Simulation summary

Crystal; Symmetry; Theory; Remark; Result
Y₃Ir₂In₃; P6̄2m; r²SCAN; -; states at the Fermi level 0.54 per eV per atom
Ba2Ir3PdSn4; P-4m2; r²SCAN; -; "field gradient Vzz (Ba) -2.56 ×10²¹ V/m²; field gradient's asymmetry (Ba) 0.88; quadrupole coupling size (Ba) 14.6 MHz; highest NQR line (Ba) 8.19 MHz; field gradient Vzz (Pd) 10.1 ×10²¹ V/m²; field gradient's asymmetry (Pd) 0.00"
SrSn₄; Imma; r²SCAN; -; "reflectance (450 nm) 72 %; reflectance (550 nm) 75 %; reflectance (633 nm) 74 %; reflectance (650 nm) 74 %"
Sc4Ru3Pt; R-3m; r²SCAN; -; "shear modulus 69.0 GPa; Young's modulus 180 GPa; Poisson ratio 0.31; density 8.53 g/cm³; hydrostatic bulk modulus 155 GPa; universal anisotropy index 0.18"
LaAu₂Zn₂; P4/nmm; r²SCAN; elastically unstable; density 10.7 g/cm³
Na₂S₂O₃; P2₁/c; r²SCAN; -; "bulk over shear modulus 1.92; longitudinal sound speed 4.59 km/s; transverse sound speed 2.54 km/s; mean sound speed 2.83 km/s; Debye temperature 338 K; minimum lattice thermal conductivity 0.86 W/(m K)"
ScSnF₇; P2₁; r2SCAN with spin–orbit coupling; -; "valence spin splitting 1 meV; conduction spin splitting 0.00 meV"
CaFeRuGe₂; I4̄m2; r²SCAN; -; "nearest neighbours (Fe–Ge) 2.45 Å; nearest neighbours (Ru–Ge) 2.45 Å; nearest neighbours (Ca–Ge) 3.11 Å"